Simulation summary

[DFT (PBE)] Mo₂N(112̄0) surface (space group R3̄m), film thickness 4.4 Å: surface energy σ = 2.6 J/m²
[PET-OMat-S (machine-learned potential)] Cu (space group Fm-3m), (110) surface, 3.9 Å film: surface energy σ = 1.7 J/m² [expt.: Cu (fcc, Fm-3m): mean surface energy = 1.7 J/m²]
[CHGNet 0.3.0 (machine-learned potential)] BCV₂(110) surface (space group P4/mmm), film thickness 6.3 Å: surface energy σ = 1.5 J/m²
[SevenNet-l3i5 (machine-learned potential)] CdZnO2 (space group Pmn21), (100) surface, 6.8 Å film: surface energy σ = 0.7 J/m²
[r2SCAN+D3(BJ)] β-Ag₂Te(001) surface (space group P2₁/c), film thickness 7.7 Å (remark: doubtful: it includes the strain energy of another functional's geometry): surface energy σ = 0.3 J/m²
[DFT (PBE)] GaSe(112̄0) surface (space group P6₃/mmc), film thickness 3.8 Å: surface energy σ = 0.1 J/m²
[vdW-DF] rock-salt CTi(110) surface (space group Fm3̄m), film thickness 19.9 Å (remark: doubtful: it includes the strain energy of another functional's geometry): surface energy σ = 3.6 J/m² [expt.: CTi (Fm-3m): mean surface energy = 1.19 J/m² (polycrystal)]
[vdW-DF-cx] IrO2 (space group P42/mnm), (100) surface, 6.7 Å film (remark: doubtful: it includes the strain energy of another functional's geometry): surface energy σ = 2.4 J/m²
[MACE-MPA-0 (machine-learned potential)] In₄Ni(110) surface (space group Ccce), film thickness 5.6 Å: surface energy σ = 0.4 J/m²
[DFT (PBEsol)] MoP₂(100) surface (space group C2/m), film thickness 11.1 Å: surface energy σ = 1.7 J/m²
[DFT (PBEsol)] GeO₄Zr(100) surface (space group I4̄m2), film thickness 5.8 Å (remark: doubtful: it includes the strain energy of another functional's geometry): surface energy σ = 0.8 J/m²
[DFT (PBEsol)] GaIn₃Te₄(100) surface (space group I4̄2m), film thickness 12.4 Å: surface energy σ = 0.2 J/m²
[DFT (PBEsol)] NbWSi4 (space group Cmmm), (100) surface, 4.6 Å film: surface energy σ = 2.3 J/m²
[MACE-MPA-0 (machine-learned potential)] CMoN₂Nb₂(112̄0) surface (space group P6̄m2), film thickness 5.9 Å: surface energy σ = 2.1 J/m²
[r2SCAN meta-GGA] Mg₄Ni₃(001) surface (space group C2/m), film thickness 5.3 Å: surface energy σ = 1.3 J/m²
[PET-OMat-S (machine-learned potential)] AlGaInP₃(010) surface (space group Imm2), film thickness 5.9 Å: surface energy σ = 0.8 J/m²
[DFT-LDA] YScN2 (space group P4/mmm), (110) surface, 11.8 Å film (remark: doubtful: it includes the strain energy of another functional's geometry): surface energy σ = 1.2 J/m²
[PBE+D4] HgS₂SeZn₂(100) surface (space group Imm2), film thickness 7.9 Å (remark: doubtful: it includes the strain energy of another functional's geometry): surface energy σ = 0.5 J/m²
[PET-OMat-S (machine-learned potential)] O₄SiSn(010) surface (space group Cmmm), film thickness 6.4 Å: surface energy σ = 0.9 J/m²
[DFT (PBE)] Fe2PtNi9 (space group P-3m1), (0001) surface, 18.6 Å film: surface energy σ = 2.1 J/m²
[DFT-LDA] thortveitite-type O₇Si₂Y₂(110) surface, film thickness 5.4 Å (remark: doubtful: it includes the strain energy of another functional's geometry): surface energy σ = 1.5 J/m²
[SevenNet-0 (machine-learned potential)] cubic Ag₂O(111) surface, film thickness 5.4 Å: surface energy σ = 0.5 J/m²
[SevenNet-l3i5 (machine-learned potential)] HfO₄Zr(010) surface (space group Pmmn), film thickness 5.4 Å: surface energy σ = 1.6 J/m²
[RPBE] CuO(101) surface (space group P4₂/mmc), film thickness 10.3 Å (remark: doubtful: it includes the strain energy of another functional's geometry): surface energy σ = 0.4 J/m²
[MACE-MPA-0 (machine-learned potential)] As₂Ni₂Sr(101) surface (space group I4/mmm), film thickness 11.6 Å: surface energy σ = 0.7 J/m²
[PET-OMat-S (machine-learned potential)] β-N₄Si₃(0001) surface, film thickness 7.3 Å: surface energy σ = 2.7 J/m² [expt.: N4Si3 (phase not stated): mean surface energy = 1.8 J/m² (clean powder surface)]
[DFT (PBEsol)] Cd₄HgS₅(112̄0) surface (space group R3m), film thickness 4.1 Å: surface energy σ = 0.3 J/m²
[rigid-ion Morse (force field)] Mg₂O₃Zn(010) surface (space group Immm), film thickness 4.3 Å: surface energy σ = 1.1 J/m²
[DFT (PBE)] RuSiTi(001) surface (space group Pnma), film thickness 14.5 Å: surface energy σ = 2.4 J/m²
[DFT (PBE)] Ba₂ClP(112̄0) surface (space group R3̄m), film thickness 4.6 Å (remark: doubtful: it includes the strain energy of another functional's geometry): surface energy σ = 0.5 J/m²
[DFT (PBE)] wulfenite (MoO₄Pb) (space group I4₁/a), (001) slab, film thickness 12.3 Å: surface energy σ = 0.2 J/m²
[MEAM (force field)] CoCu₂(110) surface (space group Fm3̄m), film thickness 9.8 Å: surface energy σ = 0.9 J/m²